First-principles data

| compound | symmetry | system | method | remark | result |
|---|---|---|---|---|---|
| tetragonal Ge1 Ni1 Pd1 | P4/nmm | - | HSE06 | - | density of states within about 0.4 eV of the Fermi level 0.139 states/eV per atom |
| orthorhombic Al3 Ni5 | Cmmm | Ag_{Ni} (next to 6 Al and 7 Ni), sublattice concentration 1/20 | LDA | - | density of states within about 0.4 eV of the Fermi level 0.465 states/eV per atom |
| orthorhombic As1 Cs1 Na2 | Pmmn | neutral Vac_{Cs}, pure-element reservoirs, 32-atom supercell | MS0 | doubtful: it includes the strain energy of another functional's geometry | formation energy 1.61 eV |
| trigonal As2 B2 Ga1 N1 | P3m1 | neutral B_{Ga}, 54-site supercell | r2SCAN | - | mean outward shift of the defect site's first shell of neighbours -0.286 Å; largest shift of a host atom 0.288 Å |
| MgHfPd2 | P63/mmc | Cu substituting for Pd, 1 in 16 | r²SCAN+SOC | - | density of states within about 0.4 eV of the Fermi level 0.564 states/eV per atom |
| SrMg2PtSi | I4mm | (100) surface, 4.4 Å film | PBEsol | doubtful | density of states within about 0.2 eV of the Fermi level 0.464 states/eV per atom |
| Zr2In | C2/m | (001) surface, 20.7 Å film | r2SCAN | - | mean distance to the nearest neighbour 3.079 Å; distance between the film's outermost nuclei 18.82 Å; shortest distance between two atoms 3.017 Å |
| tetragonal Au1 Ni3 Zn2 (110) | P4/mmm | film thickness 7.9 Å | PBEsol | - | work function 4.94 eV |
| orthorhombic Mo4 Ta1 W3 (010) | Immm | film thickness 11.2 Å | PET-MAD-S 1.6 (machine-learned potential) | - | surface energy 3.15 J/m² |
| M-type lutetium orthotantalate | - | Cd_{Lu}, sublattice concentration 1/4 | HSE06 | - | computed widest gap near the Fermi level 4.934 eV; computed gap between filled and empty levels 0.199 eV; net spin moment of the cell 1 μB; largest spin moment on one atom 0.298 μB |
| tetragonal Cu1 Ga1 Si2 Sr1 (100) | I4̄m2 | film thickness 6.4 Å | HSEsol | doubtful: it includes the strain energy of another functional's geometry | surface energy 0.93 J/m² |
| NpB2C | R-3m | neutral B-on-C antisite, 24-atom cell, from the pure elements | LDA | doubtful: it includes the strain energy of another functional's geometry | formation energy 0.84 eV |
| monoclinic Cd1 S7 Se1 Zn7 | Pm | neutral Vac_{S} (site 7 of 7), pure-element reservoirs, 32-atom supercell | PBEsol | - | formation energy 3.61 eV |
| Zr9Mo4O3 | P63/mmc | Hf substituting for Zr (14-fold site), 1 in 18 | HSE06 | - | substitution energy -0.02 eV |
| CaNbIr2Al | I-4m2 | (100) surface, 8.3 Å film | r2SCAN | - | mean distance to the nearest neighbour 2.601 Å; distance between the film's outermost nuclei 6.194 Å; shortest distance between two atoms 2.444 Å |
| monoclinic Ag3 Rb1 Se2 (100) | C2/m | film thickness 15.0 Å | MACE-MPA-0 (machine-learned potential) | - | surface energy 0.44 J/m² |
| hexagonal Mg3 Sr4 | P6/mmm | neutral Oᵢ, 42-site supercell | HSE06 | - | density of states within about 0.4 eV of the Fermi level 0.827 states/eV per atom |
| rhombohedral Ca3 Co1 O6 Sc1 | R3̄c | Ir_{Co}, sublattice concentration 1/4 | BLYP | doubtful: it includes the strain energy of another functional's geometry | substitution energy 1.42 eV |
| monoclinic Co1 Ir2 Mn3 Si6 | C2/m | - | PBEsol | - | bulk modulus 257 GPa |
| wolframite-type gallium orthoniobate (001) | - | film thickness 4.9 Å | TM | - | computed band gap 2.85 eV |
| monoclinic Hf3 S2 Se3 Te1 | Cm | two-dimensional (2D) nanosheet, 1-layer | LDA | doubtful | electron affinity 5.11 eV |
| Y5CS5 | P-1 | neutral C interstitial, 33-atom cell, from the pure elements | PBEsol | - | formation energy -0.04 eV |
| Hf6NO | R-3 | (10-10) surface, 8.0 Å film | HISS | doubtful: it includes the strain energy of another functional's geometry | surface energy 2.36 J/m² |
| β-molybdenum diboride | - | Mn_{Mo}, sublattice concentration 1/8 | r²SCAN+rVV10 | - | density of states within about 0.4 eV of the Fermi level 0.294 states/eV per atom |
| tetragonal Al2 Co2 Ir1 Rh1 Ti2 | P4̄m2 | Hf_{Ti}, sublattice concentration 1/8 | PBEsol | - | substitution energy 0.25 eV |
| rhombohedral C1 Mg1 Ti2 (112̄0) | R3̄m | film thickness 7.7 Å | PET-MAD-S 1.6 (machine-learned potential) | - | surface energy 2.31 J/m² |
| monoclinic Be1 Cl3 Tl1 (110) | C2/m | film thickness 13.5 Å | LDA | - | computed smallest direct gap 4.114 eV |
| FeNiSb6 | C2/m | neutral Sb interstitial, 32-atom cell, from the pure elements | HSE06 | doubtful: it includes the strain energy of another functional's geometry | formation energy 1.63 eV |
| Ca1 Ni1 Si2 | - | thin film exposing the (112̄0) face, thickness ≈ 8 Å, indices referred to the ordered cell, La substituted for the outermost Ca | HSE03+SOC | - | work function 3.61 eV |
| tetragonal Hg2 O1 S1 | I4̄2d | - | PBEsol | - | computed band gap 0.00 eV |
| ZrMoWO8 | Cm | - | PET-OMat-S (machine-learned potential) | - | shear modulus (Hill average) 20.30 GPa; Young's modulus (Hill average) 50.89 GPa; highest zone-centre vibration of the computed cell 973.7 cm⁻¹; Poisson's ratio (Hill average) 0.253; longitudinal speed of sound in a polycrystal 3.808 km/s; transverse speed of sound in a polycrystal 2.189 km/s |
| monoclinic Ag2 Ga2 Se3 Te1 | C2 | Sb_{Se} (site 1 of 2), sublattice concentration 1/12 | PBEsol | - | computed gap between filled and empty levels 0.000 eV |